DFT results

[r²SCAN on r²SCAN+rVV10 geometries] clean Ru(0001), surface Ru atom (bonded to H and 9 Ru, and to C of the adsorbate; 0.1 Å above the adsorbate-free surface's top heavy atom) beside reacted MeCHO (split into C2H3O (on Ru) and H (on Ru)), adsorbate coverage of 0.99 per nm² (remark: other products may be lower): Bader charge on Ru in the ground state = 0.14 e, Bader atomic charge q(Ru) in the core-hole final state, hole charge counted = -0.18 e